NaClO2 (C2/c): calculated and measured properties

### Formation energy
| source | value | notes |
|---|---|---|
| GGA-PBEsol | -0.714 eV/atom | calculated |
| r²SCAN | -0.725 eV/atom | calculated |
| PBEsol+D3(BJ) | -0.783 eV/atom | calculated |
| r2SCAN+rVV10 | -0.786 eV/atom | calculated |
| HSE | -0.613 eV/atom | calculated |
| GGA-PBE | -0.644 eV/atom | calculated |
| PBEsol+D3 | -0.995 eV/atom | calculated |
| SevenNet-0 (machine-learned potential) | -0.719 eV/atom | calculated |
| MACE-MPA-0 (machine-learned potential) | -0.836 eV/atom | calculated |
| measured | -307.02 kJ/mol, or -0.79551 eV/atom | formation enthalpy, 298 K |
| measured | -72.65 kcal/mol, or -0.7876 eV/atom | formation enthalpy, 298 K |

### Density
| source | value | notes |
|---|---|---|
| HSE | 2.411 g/cm³ | calculated |
| GGA-PBE | 2.3 g/cm³ | calculated |
| r2SCAN+rVV10 | 2.64 g/cm³ | calculated |
| GGA-PBEsol | 2.496 g/cm³ | calculated |
| r²SCAN | 2.55 g/cm³ | calculated |
| measured | 2.5 g/cm³ | - |